Computed values

(100)-oriented LiF surface, ligand transfer F* + Htfac → tfac* + HF (tfac = trifluoroacetylacetonate), which hands tfac to a top Li atom (originally bonded to 5 F), 1.18 nm² supercell by r²SCAN+rVV10 (remark: the saddle may be that of another motion) => Bader charge on the reacting Li atom in the transition state 0.92 e, Bader charge on the reacting F atom in the transition state -0.80 e, Bader charge on the reacting H atom in the transition state 0.75 e